DFT results

[r2SCAN+U] MnCoLiO₄ (P4₁22): mass density = 4.73 g cm⁻³, decomposition energy ΔE_d (compound minus competing phases) = -35 meV atom⁻¹
[r2SCAN+U] Fe₇CuO₁₂ (C2): mass density = 4.96 g cm⁻³, decomposition energy ΔE_d (compound minus competing phases) = 53 meV atom⁻¹
[r2SCAN+rVV10] Be₂SrN₂ (P-3m1): mass density = 4.38 g cm⁻³, atomisation energy per atom = 4.86 eV/atom
[r²SCAN] FeKTe₂ (C2/m): mass density = 4.13 g cm⁻³, atomisation energy per atom = 3.13 eV/atom
[r2SCAN+rVV10] Rb₄I₃Br (Cmmm): mass density = 3.58 g cm⁻³, decomposition energy ΔE_d (compound minus competing phases) = 7 meV atom⁻¹, atomisation energy per atom = 2.92 eV/atom
[r²SCAN] CdHg₃Sb₄ (Pc): mass density = 8.36 g cm⁻³, decomposition energy ΔE_d (compound minus competing phases) = 25 meV atom⁻¹, atomisation energy per atom = 1.58 eV/atom, density of states at the Fermi level = 0.025 per eV per atom
[r2SCAN+D4] S₂O₃F₂ (P1): mass density = 2.37 g cm⁻³, decomposition energy ΔE_d (compound minus competing phases) = 204 meV atom⁻¹
[r²SCAN] LaY3O6 (R-3m): mass density = 5.41 g cm⁻³, atomisation energy per atom = 6.72 eV/atom
[r²SCAN] CeMg8Zn (C2/m): mass density = 2.95 g cm⁻³, decomposition energy ΔE_d (compound minus competing phases) = 80 meV atom⁻¹, atomisation energy per atom = 1.92 eV/atom, density of states at the Fermi level = 0.59 per eV per atom
[r2SCAN+rVV10] Bi₂Tl₃O₄Br₃ (P4/mmm): mass density = 8.57 g cm⁻³, decomposition energy ΔE_d (compound minus competing phases) = -6 meV atom⁻¹, atomisation energy per atom = 3.45 eV/atom
[r2SCAN+rVV10] In₂AgTe₃I (Cm): mass density = 5.56 g cm⁻³, decomposition energy ΔE_d (compound minus competing phases) = 19 meV atom⁻¹, atomisation energy per atom = 2.88 eV/atom
[r2SCAN+U] CoSr₃O₄Cl (P4mm): mass density = 4.46 g cm⁻³, decomposition energy ΔE_d (compound minus competing phases) = 59 meV atom⁻¹
[r²SCAN] LaBeAl (P-6m2): mass density = 4.25 g cm⁻³, decomposition energy ΔE_d (compound minus competing phases) = 187 meV atom⁻¹, atomisation energy per atom = 3.94 eV/atom, density of states at the Fermi level = 0.68 per eV per atom
[r²SCAN] PtCo₂Mn (I4/mmm): mass density = 11.63 g cm⁻³, decomposition energy ΔE_d (compound minus competing phases) = 225 meV atom⁻¹, atomisation energy per atom = 4.75 eV/atom, density of states at the Fermi level = 0.74 per eV per atom
[r²SCAN] WTaB₆ (P6₃/mmc): mass density = 9.45 g cm⁻³, atomisation energy per atom = 7.04 eV/atom, density of states at the Fermi level = 0.21 per eV per atom
[r2SCAN+U] Mn4Fe6O13 (I-43m): mass density = 3.89 g cm⁻³
[r2SCAN+rVV10] Zn₃SiSb₂Te₂ (P-4m2): mass density = 5.43 g cm⁻³, atomisation energy per atom = 2.80 eV/atom
[PBE] HoCrO4 (I41/amd): mass density = 5.85 g cm⁻³, decomposition energy ΔE_d (compound minus competing phases) = -44 meV atom⁻¹, density of states at the Fermi level = 0.74 per eV per atom
[r²SCAN] germanium(IV) oxide (GeO₂) (P6₃mc): mass density = 2.66 g cm⁻³, decomposition energy ΔE_d (compound minus competing phases) = 100 meV atom⁻¹, atomisation energy per atom = 4.90 eV/atom; vs lab value: GeO2 (phase not stated): density = 4.25 g/cm³, cohesive energy = 5.01 eV per atom (heats of formation)
[r²SCAN] MgHfH6 (R3): mass density = 6.37 g cm⁻³, decomposition energy ΔE_d (compound minus competing phases) = 93 meV atom⁻¹, atomisation energy per atom = 2.97 eV/atom
[r²SCAN] In₄ZnCoSr (P4/mmm): mass density = 6.92 g cm⁻³, decomposition energy ΔE_d (compound minus competing phases) = 174 meV atom⁻¹, atomisation energy per atom = 2.64 eV/atom, density of states at the Fermi level = 0.52 per eV per atom
[PBE] UScBa₂O₆ (Fm-3m): mass density = 6.93 g cm⁻³, decomposition energy ΔE_d (compound minus competing phases) = -61 meV atom⁻¹, atomisation energy per atom = 6.54 eV/atom
[r2SCAN+U] V₃Ba₂K₂F₁₂ (P-3): mass density = 4.33 g cm⁻³
[r2SCAN+rVV10] BiCsCl₆ (Fm-3m): mass density = 2.26 g cm⁻³, decomposition energy ΔE_d (compound minus competing phases) = 234 meV atom⁻¹, atomisation energy per atom = 2.47 eV/atom